Simulation summary

With ωB97X-D3(BJ), we obtain for gaseous Sn(allyl)Cl3⁺ (doublet, cation of: (allyl)trichlorotin) a shortest Sn-C distance (center to ligand) of 2.308 Å, a longest Sn-C distance (center to ligand) of 3.633 Å, a Sn-Cl distance (center to ligand) of 2.251 Å, a smallest Cl-Sn-Cl angle of 114 degrees, a largest Cl-Sn-Cl angle of 115 degrees and a smallest Cl-Sn-allyl angle of 86 degrees.